Calculations on Fe2Hf [Fd-3m] (opposite spins on successive (001) layers) with r2SCAN yield a density of states within about 0.2 eV of the Fermi level of 0.992 states/eV per atom and a largest spin moment on one atom of 1.558 μB.